Calculated properties

Task: estimate the hybrid DFT (HSE06) result for silver orthosilicate [P4_2/n].
Answer: computed band gap 1.86 eV